HSE06 ΔSCF on r2SCAN+rVV10 geometries run on fluorinated m-HfO2(001) with 7.6 bridging F/nm², O atom (bonded to H and C; donating an H bond to O) of intact adsorbed HCOOH, adsorption density 0.95 nm⁻² (remark: its lab check passed, but had no case like this; one of several forms of this termination; the surface is metastable, as it has a lower form) finished: BE(O 1s) relative to E_vac of the surface prior to adsorption (single-line experimental calibration) = 539.35 eV, XPS chemical shift of O 1s from the substrate component = 2.87 eV